DFT results

According to r²SCAN, polar orthorhombic (Pca21) Hf0.5Zr0.5O2 with Mn on 3.12% of the cation sites and compensating vacancies on 1.56% of the O sites (stress-free, one quasi-random Zr16Hf15MnO63 cell, uniform polarization reversal through the tetragonal structure) (remark: the same calculation in r2SCAN+rVV10 missed its lab check; real films switch at far lower fields) has an intrinsic coercive field from the path's steepest slope (forward) of 11.5 MV/cm and an intrinsic coercive field from the path's steepest slope (backward) of 10.3 MV/cm.

According to LDA, polar o-HfO2 co-doped with cation-site Al (6.25%) and anion-site F (3.12%) (stress-free, one quasi-random Hf30Al2O62F2 cell, uniform polarization reversal through the tetragonal structure) (remark: the same calculation in r2SCAN+rVV10 missed its lab check; the tetragonal structure is distorted; real films switch at far lower fields) has an intrinsic coercive field from the path's steepest slope (forward) of 15.9 MV/cm and an intrinsic coercive field from the path's steepest slope (backward) of 17.7 MV/cm.

At the r2SCAN+rVV10 level, polar orthorhombic (Pca21) ZrO2 with Mg on 3.12% of the cation sites and compensating vacancies on 1.56% of the O sites ((111) film at 0% biaxial strain, one quasi-random Zr31MgO63 cell, uniform polarization reversal through the tetragonal structure) (remark: this method missed its lab check; real films switch at far lower fields) shows an intrinsic coercive field from the path's steepest slope (forward) of 8.9 MV/cm and an intrinsic coercive field from the path's steepest slope (backward) of 7.1 MV/cm.

At the LDA level, wurtzite AlN with Gd on 4.17% of the cation sites (stress-free, one quasi-random Al46Gd2N48 cell, uniform polarization reversal through the layered hexagonal structure) (remark: the same calculation in r2SCAN+rVV10 missed its lab check; real films switch at far lower fields) shows an intrinsic coercive field from the path's steepest slope (forward) of 27.4 MV/cm and an intrinsic coercive field from the path's steepest slope (backward) of 27.4 MV/cm.